According to r²SCAN shifted to the HSE06 gap with spin–orbit coupling, rhombohedral Bi2CaS4 (No. 166) has a theoretical absorption threshold measured from the band-gap energy of 0.09 eV, a direct absorption onset at α = 10 μm⁻¹ of 2.03 eV, an α at 589 nm (direct transitions only) of 13 per μm and a limiting efficiency of a 0.5-micrometre-thick solar cell based on the direct absorption spectrum of 29.9 %.

At the DFT (r2SCAN) level, monoclinic Sn2Au3Ge2 (No. 12) shows a stiffness matrix element C46 of -5.0 GPa.

At the r²SCAN+rVV10 level, Rb2La2CeS6 (C2/m) shows a 4f orbital population per Ce atom (occupied states) of 1.0, a mean energy of the filled cerium 4f states measured from the valence band edge of -0.47 eV, a 3p orbital population per S atom (occupied states) of 4.8 and a mean energy of the filled sulfur 3p states measured from the valence band edge of -1.05 eV.

According to DFT (r2SCAN), cubic Ti2AgS4 (No. 227) has a Ti local moment of 0.39 μB.

At the r²SCAN+U+rVV10 level, triclinic V2NiF12 (No. 2) shows a stiffness matrix element C24 of 0.5 GPa, a stiffness matrix element C25 of 0.7 GPa, a stiffness matrix element C26 of 1.4 GPa, a stiffness matrix element C34 of -1.3 GPa, a stiffness matrix element C35 of -3.9 GPa and a stiffness matrix element C36 of 2.7 GPa.

At the r²SCAN+rVV10 level, monoclinic NpAuTlTe3 (No. 11) shows a V/N of 32.5 A^3/atom.

According to r²SCAN+rVV10, monoclinic Sr6TeSe5 (No. 12) has a stiffness matrix element C11 of 81.3 GPa, a stiffness matrix element C12 of 22.2 GPa, a stiffness matrix element C13 of 30.2 GPa, a stiffness matrix element C22 of 81.2 GPa, a stiffness matrix element C23 of 30.1 GPa and a stiffness matrix element C33 of 73.4 GPa.

At the DFT (r2SCAN) level, tetragonal MgTlNaF6 (No. 102) shows a theoretical band gap E_g of 4.15 eV.

At the DFT (r2SCAN) level, orthorhombic BiIn3Mg4 (No. 51) shows a d_NN(Mg–In) of 3.13 Å and a d_NN(Mg–Bi) of 3.21 Å.

According to DFT (r2SCAN), monoclinic KTeO2F (No. 14) has a 2p orbital population per O atom (occupied states) of 5.0, a mean energy of the filled oxygen 2p states measured from the valence band edge of -1.97 eV, a 2p orbital population per F atom (occupied states) of 5.7 and a mean energy of the filled fluorine 2p states measured from the valence band edge of -3.13 eV.

At the DFT (r2SCAN) level, LiSi2BO6 (P21) shows an effective mass of electrons at an angle of 29° to the crystallographic a axis of 0.57 m₀ and an electron mass transverse to that direction of 0.56 m₀.

According to r²SCAN+U, trigonal Mo2EuFrO8 (No. 164) has a valence band effective density of states N_v at 300 K of 1e+21 cm^-3, a VB1–VB2 splitting in the spin channel of the VBM of 0.00 eV and a depth of the opposite-spin valence-band top below the VBM of 0.50 eV.

At the DFT (r2SCAN) level, tetragonal Ir4Sc3Y (No. 123) shows a stiffness matrix element C11 of 248 GPa, a stiffness matrix element C12 of 103 GPa, a stiffness matrix element C13 of 151 GPa, a stiffness matrix element C33 of 205 GPa, a stiffness matrix element C44 of 77.0 GPa and a stiffness matrix element C66 of 74.1 GPa.

According to r²SCAN+rVV10, monoclinic C13H9BF2N2O (No. 9) has a CBM effective mass of 4.20 m₀.

At the DFT (r2SCAN) level, tetragonal YCmV2O8 (No. 119) shows an E_above_hull of 5 meV atom⁻¹, a cohesive energy of 6.56 eV atom⁻¹, a calculated density of 5.68 g cm⁻³, a total magnetic moment of 7 μB per formula unit and a formation energy with SOC of -3.222 eV atom⁻¹.

At the hybrid DFT (HSE06) level, monoclinic MoPrO4Cl (No. 14) (remark: 4f levels left out) shows a theoretical band gap E_g of 4.04 eV.